{"formula": "Sc2Pt2Ga", "sg": "Immm, no. 71", "xc": "HSE06", "DOS near E_F (about ±0.4 eV) [states/eV per atom]": 0.425}
{"formula": "Hf5Mo5Ge6", "sg": "P321, no. 150", "case": "Vac_Mo^× (14-fold site), calculated in a cell of 32 atoms", "xc": "PBEsol", "DOS near E_F (about ±0.4 eV) [states/eV per atom]": 0.652}